DFT results

Within r2SCAN+rVV10, an isolated Ru adatom on Cu(111) with 25% Bi in the top layer (remark: the adatom is metastable, as it's lower once it enters or rearranges the surface; functionals disagree on its spin; the added element's arrangement is assumed) is found to have an energy change upon incorporation by exchange with a surface atom of -1.506 eV.